compound, case, functional, remark, ²⁷Al Fermi contact coupling A_iso [MHz], b(²⁷Al) = (A∥ − A_iso)/2 [MHz]
alpha-alumina, "aluminum monovacancy, charge +2, spin 3/2, about C1 symmetry, nucleus: Al with 6 O at 1.82 to 2.00 Å, 3.49 Å from the atom with the most spin", DD-PBE0 on HSE06 geometries, "a lower, rearranged state exists; the state is in doubt; the isotropic part lacks core polarization", -9.43, 0.47